DFT results

orthorhombic Cr₃WNb₄N₄ [Amm2], +1% uniaxial strain along [100], other dimensions held
functional: HSE06
mean density of states in a window of roughly ±0.4 eV centred on EF: 0.275 states/eV per atom
E_strain: 2.293 meV per atom
uniaxial tensile stress (negative in compression): 6.194 GPa

rhombohedral ZnSrSi₂O₆ [R-3], on the lattice of SrZnC2O6
functional: r2SCAN+D3(BJ)-ATM
electron effective mass: 0.44 m0

tetragonal Pb₂GeO₄ [I4/mmm], at 16 GPa
functional: vdW-DF-cx
electron effective mass: 0.26 m0

tetragonal AgFe₈ [I4/mmm], -2.4% biaxial strain in the (001) plane
functional: PET-OMat-S (machine-learned potential)
E_strain: 6.173 meV per atom
avg. in-plane stress (+ = tension): -3.264 GPa

tetragonal Al₂CS [I-42d]
functional: LDA
electron effective mass: 0.32 m0

tetragonal MnLaMg₂Ba [P4/mmm]
functional: PBEsol+SOC
calculated E_gap: 0.00 eV

cubic MgS [F-43m]
functional: GW (G₀W₀@PBE)
calculated E_gap: 4.97 eV

tetragonal AgGdOS [P4/nmm]
functional: PBEsol
Debye temperature (elastic): 293.0 K